{"compound": "GeSi7", "space_group": "P-43m, no. 215", "method": "LDA", "Hill-averaged shear modulus G_H [GPa]": 61.82, "E_VRH [GPa]": 152.1, "elastic constant C11 [GPa]": 156.6, "elastic constant C12 [GPa]": 62.68, "elastic constant C44 [GPa]": 74.30}